{"formula": "cubic Co4NbRh", "sg": "#216", "xc": "PBEsol", "lattice constant a [Å]": 6.596}
{"formula": "hexagonal Cu3P", "case": "P-site As, substitution level 1/6", "xc": "optB88-vdW", "density of states within about 0.4 eV of the Fermi level [states/eV per atom]": 0.163}
{"formula": "V3P", "sg": "I-4", "xc": "PBEsol", "density of states within about 0.4 eV of the Fermi level [states/eV per atom]": 0.878}
{"formula": "monoclinic HfP6Y5 (0 1 0) surface", "sg": "#12", "case": "5.9 Å thick layer", "xc": "LDA", "remark": "doubtful: it includes the strain energy of another functional's geometry", "surface energy [J/m2]": 1.78}